Simulation summary

α-cristobalite SiO₂(101) with a surface OCH₃ density of 4.9 nm⁻², etch step (*O)3Si(OCH3) + HF(g) + NH3(g) → (*O)3SiF + CH3OH(g) + NH3(g) (HF replacing OCH3, with NH3 as the proton's relay), 1.63 nm² cell by HSE06-D3(BJ)//r2SCAN+rVV10 => theoretical thin-slab bandgap (before the etch step, surface states included) 6.95 eV, HOMO level of the slab before the etch step (E_vac = 0) -7.59 eV, lowest unoccupied level of the slab relative to the vacuum level before reaction -0.64 eV, theoretical thin-slab E_gap incl. surface states after reaction and desorption of any volatile product 7.09 eV, highest occupied energy level of the slab relative to vacuum after the reaction step and removal of any gaseous product -7.70 eV, slab LUMO energy vs. vacuum after reaction, with any gas-phase product removed -0.61 eV